Calculated properties

## chlorine-on-oxygen substitutional defect in InGaZnO4 (amorphous, low density, 4.75 g/cm³), Fermi level at the conduction-band minimum, relative to ½Cl2 and ½O2
HSE06 results
remark: a learned potential made the glass; not checked against measurements; some of its traps are shallow in r2SCAN, and may ionise in a larger cell
root-mean-square deviation of the formation energy from its site average, charge -1: 0.50 eV

## short-circuited TiC(111)/Al0.67Sc0.33N(0001)/TiC(111) capacitor with a wurtzite film and Ti-terminated electrodes, 8 cation planes in the film, cation-ordered with zigzag chains of the minority species, lattice mismatch taken up by straining the rock-salt TiC, sharp-interface monodomain model
TASK on r2SCAN+rVV10 geometries results
remark: the same calculation in HSE06 missed its lab check; the electrode is strained by up to 7.1%; a band edge is near the Fermi level in r2SCAN+rVV10, so carriers may spill into the film
electron Schottky barrier height with polarization pointing away from the interface: 0.92 eV
electron barrier height for polarization directed toward the interface: 0.37 eV
hole Schottky barrier height with polarization pointing away from the interface: 2.93 eV
hole injection barrier at the electrode to which the polarization points: 3.48 eV

## Si27C18O45H54 supercell representing low-k OSG (SiCOH) with 2 terminal methyls per 3 Si, one Xe atom, in the limiting constriction of one cell, whose centre lies 1.86 Å from the nearest atom of the undistorted network, shortest contact 3.00 Å for Xe···H
transition-state theory on r2SCAN+rVV10 results
remark: not checked against measurements; the glass is a bond-switching model; one of the path's saddles is unconfirmed, so the barrier may be too low; a lower path may be missing; uncertain by an order of magnitude or more; a real film may be far more permeable
decimal logarithm of the permeability P (mol m⁻¹ s⁻¹ Pa⁻¹) of that simulation cell in the dilute-gas limit at 25 °C: -22.1
decimal logarithm of the permeability P (mol m⁻¹ s⁻¹ Pa⁻¹) of that simulation cell in the dilute-gas limit at 200 °C: -19.0
decimal logarithm of the permeability P (mol m⁻¹ s⁻¹ Pa⁻¹) of that simulation cell in the dilute-gas limit at 400 °C: -17.4

## 4H-SiC (space group #186), Ir(i) defect, net magnetization 0 μB (q = +1), 1 μB (q = 0)
HSE06 results
(+1/0) thermodynamic transition level above the valence band edge: 1.79 eV
(+1/0) thermodynamic transition level below the conduction band edge: 1.35 eV

## ion-pair production in the gas phase (e + C3F8 → CF3⁺ + C2F5⁻ + e), parent molecule: octafluoropropane
PBE0-D3(BJ)//ωB97X-D3(BJ) results
remark: not checked against measurements
Eth (thermochemical, 0 K): 11.14 eV

## first intermediate in the aqueous cleavage of the B-O bond of B(OH)2-OSi(OH)3 (a cluster model of borosilicate glass) by HF with HCl, 3 further explicit waters, etchant at 1 mol/L, its parts already together, associative path; at this point: adduct
B3LYP-D4/C-PCM results
internuclear distance of the scissile B–O bond to the leaving group: 1.494 angstrom
length of the new B-F bond: 1.450 angstrom
angle subtended at the central atom by the added group and the leaving group: 107 degrees

## surface reaction cyclo[C(CC)CCHCHCH]* → CCHCHCHCCC* over the Al/Co-terminated (110) plane of CoAl
RPBE//rev-vdW-DF2 results
activation barrier relative to the adsorbed reactant: 0.81 eV

## stack of Si3N4 on the polar faces of GaN, GaN–Si3N4 interface 1, at the gallium face (0001) of GaN
TASK results
remark: one small model of the interface; the same calculation in HSE06 missed its lab check
valence band offset, E_VBM(GaN) − E_VBM(a-Si3N4): -0.61 eV
height of the amorphous Si3N4 conduction band edge above that of GaN: 2.01 eV

## 3-monolayer-thick GaSe film stacked AbbA/BccB/CaaC from bottom to top, stacking listed bottom to top, anions in uppercase
r2SCAN+rVV10 results
remark: not checked against measurements
E_VBM relative to the top-surface vacuum level, at k = Γ + 0.11(K − Γ): -5.591 eV
layer-projected weight of the valence band maximum (VBM) on layer 1 from the bottom: 24 %
layer-projected weight of the valence band maximum (VBM) on layer 2 from the bottom: 50 %
layer-projected weight of the valence band maximum (VBM) on layer 3 from the bottom: 26 %
conduction band minimum at Γ relative to the top vacuum level: -3.764 eV
layer-projected weight of the conduction band minimum (CBM) on layer 1 from the bottom: 31 %

## bixbyite In2O3 (space group #206), O(i) defect, charge +2, C1 symmetry, local vibrational mode: the 2nd highest of 2, an asymmetric O-O-O stretch
r²SCAN results
remark: its lab check passed, but had no case like this
isotopic shift in harmonic frequency when the defect's ¹⁶O is replaced by ¹⁸O: -24.3 cm^-1

## added fluorine atom in amorphous WSi2, single cell, lowest-energy site, Si neighbors at 1.73, 2.36 and 2.45 Å, no ZPE
r²SCAN results
remark: not checked against measurements; a learned potential made the glass
incorporation energy per atom at the most stable site (F2 gas reference): -2.80 eV

## clean W(110) surface, Mo(CO)6 adsorbed on a full inhibitor layer of 1,3-dimethylimidazol-2-ylidene (bound by IMe → C5H7N2* + ½ H2; 3.4 per nm²), less one molecule per cell,, 1.48 nm² supercell
transition-state theory on optB88-vdW//r2SCAN+rVV10 results
remark: not checked against measurements; the adsorbed molecule has taken so much charge that it has all but reacted; with estimated vibrations
Arrhenius parameter Ea of molecular desorption at 250 °C: 3.57 eV
log10(k_des/s⁻¹) for molecular desorption at 150 °C: -23.0
log10(k_des/s⁻¹) for molecular desorption at 250 °C: -14.9
log10(k_des/s⁻¹) for molecular desorption at 350 °C: -9.4

## a-In-Ga-O (cation ratio In:Ga = 1:2), O atom (bonded to 2 In and 2 Ga; to 2 In and 1 Ga without the defect; 3.47 Å from the defect) at interstitial H (charge -1; as a hydroxyl; nearest metals Ga at 2.3 Å, Ga at 2.6 Å, Ga at 2.7 Å, In at 2.8 Å and Ga at 3.1 Å)
r²SCAN results
remark: not checked against measurements; a learned potential made the glass; metals trap two of the electrons, and in HSE06 such forms are almost never as stable as charge +1; includes a lasting rearrangement of the glass; without the cell's charged background, about 0.2 eV higher per unit of positive charge; with the core hole its sign may differ
initial-state O 1s core-level shift (CLS) from the mean O binding energy in the defect-free film: 0.26 eV
initial-state contribution to the O 1s binding energy shift, referenced to the same atom with no defect present: 0.70 eV

## CuAl (space group C2/m), Al on Cu's site, the 4i Cu site whose nearest neighbor is Al at 2.49 Å, cell with β = 125°
r2SCAN + dilute-defect thermodynamics results
remark: not checked against measurements
E_f,eff (low T, stoichiometric composition): 0.55 eV

## monoclinic HfO2 (space group #14), Mg(Hf) defect, net magnetization 1 μB (q = +1), 0 μB (q = 0)
r²SCAN results
remark: the same atoms are lower as another defect; such values missed their lab check
effective phonon frequency ħΩ for charge state +1 in the +1/0 configuration coordinate diagram: 24 meV
Franck–Condon shift dFC in charge state 0, from the geometry of charge state +1: 1.12 eV
HR factor, q = 0, starting at the q = +1 geometry: 31
effective phonon frequency ħΩ for charge state 0 in the +1/0 configuration coordinate diagram: 30 meV
spectral width of the emission at T = 0 K (e⁻ capture, initial q = +1): 0.56 eV

## intermediate in the aqueous oxidation of the Si-Si bond of Si(SiH3)(SnH3)(OH)-SiH3 (a cluster model of SiGeSn) by HO2⁻, 3 further explicit waters, etchant at 1 mol/L, multistep oxidation; at this point: with the bond whole
B3LYP-D4/C-PCM results
Si–Si distance to the leaving group: 2.345 angstrom